Calculated properties

* CaSn2 (R-3m, rhombohedral): hybrid DFT (HSE06) computed electronic band gap 0.0 eV
* InO3Sc (P6_3/mmc, hexagonal): hybrid DFT (HSE06) computed electronic band gap 3.9 eV
* MoSe6Te2W3 (Pmm2, orthorhombic), shear strain of +6.75% between the [010] and [001] directions: HSE06@PBE computed electronic band gap 1.3 eV
* CO2 (Pa-3), at 4 GPa: DD-RSH-CAM computed electronic band gap 12.4 eV